We ran PBEsol on HSE06 geometries on a W-for-Hf substitution (W_Hf) in polar orthorhombic HfO2 (space group Pca21, #29) (charge state -1, total spin 3/2, approximate point group C1) (remark: the electron may be partly the host's own) and found that its summed spin population Σρ(Hf) is 0.24 electrons, its summed spin population Σρ(O) is 0.72 electrons and its summed spin population Σρ(W) is 2.04 electrons.
We ran r2SCAN on HSE06 geometries on a Ta–Si defect pair (Ta_Hf–Si_Hf) in ordered Hf0.5Zr0.5O2 (space group Pc, #7) (polar orthorhombic phase, alternating Hf/Zr (001) layers, charge state 0, S = 1/2, approximately C1 symmetry) (remark: this charge is never the stable one) and found that its summed spin population Σρ(Hf) is 0.02 electrons, its summed spin population Σρ(O) is 0.23 electrons, its summed spin population Σρ(Si) is 0.00 electrons, its summed spin population Σρ(Ta) is 0.62 electrons and its summed spin population Σρ(Zr) is 0.13 electrons.
When a Ti–Si defect pair (Ti_Hf–Si_Hf) in zircon-type HfSiO4 (net charge -1, electron spin 1/2, roughly Cs local symmetry) is calculated with DD-PBE0 on HSE06 geometries, the summed spin population Σρ(Hf) is 0.00 electrons, the summed spin population Σρ(O) is 0.07 electrons, the summed spin population Σρ(Si) is 0.00 electrons and the summed spin population Σρ(Ti) is 0.92 electrons.
We ran r2SCAN on HSE06 geometries on a Hf–Hf defect pair (Hf_Y–Hf_Y) in cubic Y2O3 (S = 1/2 center of charge -1 and roughly C1 symmetry, on one Y site coordinated by 6 O at 2.28 Å on average and another by 6 O at 2.28 Å on average) and found that its summed spin population Σρ(Hf) is 0.01 electrons, its summed spin population Σρ(O) is 0.37 electrons and its summed spin population Σρ(Y) is 0.62 electrons.